Simulation summary

- AgCs<sub>2</sub>H<sub>6</sub>Sc in Fm-3m, cubic: HSE (remark: doubtful) hole mass (harmonic mean over directions) 1.271 m_e
- BrCl<sub>2</sub>Rb in R-3m, rhombohedral, -2% (0001) biaxial strain: GGA-PBEsol hole mass (harmonic mean over directions) 1.678 m_e, energy relative to the unstrained cell 3.743 meV/atom, mean in-plane stress, positive in tension -0.746 GPa
- C<sub>4</sub>Te<sub>6</sub> in P2<sub>1</sub>/c, monoclinic: rVV10 hole mass (harmonic mean over directions) 0.705 m_e
- O<sub>10</sub>Sr<sub>4</sub>Zr<sub>3</sub> in I4/mmm, tetragonal, +3% axial strain in the [100] direction: r²SCAN hole mass (harmonic mean over directions) 1.544 m_e, energy relative to the unstrained cell 10.06 meV/atom, uniaxial stress, positive in tension 7.136 GPa
- ordered YAgSe<sub>0.75</sub>S<sub>0.25</sub>Te in Pm, monoclinic: r²SCAN hole mass (harmonic mean over directions) 0.843 m_e
- AsHSr in R3m, rhombohedral, -0.75% (0001) biaxial strain: r²SCAN hole mass (harmonic mean over directions) 0.290 m_e, median energy of the optical transitions 4.612 eV, energy relative to the unstrained cell 0.667 meV/atom, mean in-plane stress, positive in tension -0.580 GPa
- GaInO<sub>4</sub>Zn in R3m, rhombohedral: r²SCAN (remark: doubtful) hole mass (harmonic mean over directions) 1.205 m_e
- FO<sub>2</sub>RbSe in P2<sub>1</sub>/m, monoclinic: TASK (remark: doubtful) hole mass (harmonic mean over directions) 4.424 m_e
- AuBr<sub>3</sub> in P2<sub>1</sub>/c, monoclinic, keeping the AuCl<sub>3</sub> lattice: HSE06+D3(BJ) (remark: doubtful) hole mass (harmonic mean over directions) 1.141 m_e
- Cd<sub>2</sub>S<sub>2</sub>Se<sub>3</sub>TeZn<sub>4</sub> in Cm, monoclinic, -2% axial strain in the [001] direction: GGA-PBEsol hole mass (harmonic mean over directions) 0.227 m_e, energy relative to the unstrained cell 2.069 meV/atom, uniaxial stress, positive in tension -1.289 GPa
- Pb2Zn4SSe5 in P3m1: GGA-PBEsol hole mass (harmonic mean over directions) 1.018 m_e
- Ba<sub>3</sub>Bi<sub>4</sub>Sc<sub>2</sub> in C2/m, monoclinic, -0.75% (100) biaxial strain: WC (remark: doubtful) hole mass (harmonic mean over directions) 0.588 m_e